DFT results

| Crystal | Space group | Case | Theory | Remark | ΔE_sub [eV] |
|---|---|---|---|---|---|
| Mg2NbRh4In | #123 | rhodium-site gold, 1 of 16 replaced | r2SCAN | - | 1.26 |
| Ba2GeAs2 | #14 | arsenic-site selenium (site 2 of 2), 1 of 16 replaced | PET-OMat-S (machine-learned potential) | - | -1.07 |
| In2S2Te | #109 | sulfur-site oxygen, 1 of 12 replaced | r2SCAN | - | -1.20 |
| copper monoxide (CuO) | #131 | copper-site silver, 1 of 16 replaced | r2SCAN | - | 1.07 |
| Hg3Zn3SeTe5 | #6 | mercury-site gallium (site 3 of 3), 1 of 6 replaced | PBEsol+D3(BJ) | doubtful: it includes the strain energy of another functional's geometry | 0.16 |
| TiNbCo5Al | P4/mmm | Zr substituting for Ti, 1 in 4 | MACE-MPA-0 (machine-learned potential) | - | 0.96 |
| Na2GeSe3 | #14 | selenium-site sulfur (site 2 of 3), 1 of 12 replaced | r2SCAN | - | -0.16 |
| Ta2WMoS8 | #44 | sulfur-site phosphorus (site 3 of 4), 1 of 16 replaced | HSE06+D3(BJ) | - | 2.39 |
| Ge3N4 | I41/amd | Pt substituting for Ge (6-fold site), 1 in 12 | MACE-MPA-0 (machine-learned potential) | - | 2.11 |
| FePt2Ni9 | P4/mmm | Co substituting for Pt, 1 in 8 | r2SCAN+rVV10 | doubtful: it includes the strain energy of another functional's geometry | 0.44 |
| CoSb2-type iridium dinitride | - | iridium-site platinum, 1 of 12 replaced | PET-OMat-S (machine-learned potential) | - | 0.58 |
| TiVInC | #164 | indium-site zinc, 1 of 8 replaced | r2SCAN | - | 0.19 |
| low-pressure magnesium boronitride | - | magnesium-site tungsten (3-fold site), 1 of 24 replaced | AM05 | doubtful: it includes the strain energy of another functional's geometry | 4.35 |
| columbite titanium(IV) oxide | - | titanium-site lanthanum, 1 of 8 replaced | PBEsol | - | 2.53 |
| TaW2Mo5 | I4/mmm | Zr substituting for W, 1 in 8 | r2SCAN | - | 0.03 |
| BaSn2O3 | #29 | oxygen-site nitrogen (site 2 of 3), 1 of 12 replaced | HSE06 | doubtful: it includes the strain energy of another functional's geometry | 4.28 |